Ga5N2As3 (space group C2, no. 5), biaxial ε∥ = -3%, (100) plane by PET-OMat-S (machine-learned potential) => strain energy per atom 17.79 meV atom⁻¹, mean biaxial stress (tension positive) -5.442 GPa